Simulation summary

ordered In4Se0.5S2.5 in P2/m by DFT (PBE) (remark: doubtful: it includes the strain energy of another functional's geometry) => energy of mixing from In4Se3 and In4S3 in the Pnnm structure 0.448 meV/atom